Calculated properties

With MACE-MPA-0 (machine-learned potential), we obtain for PtCoF₆ (space group P3̄1c) a lowest optical phonon at the zone centre (negative if imaginary) of 68.48 cm⁻¹.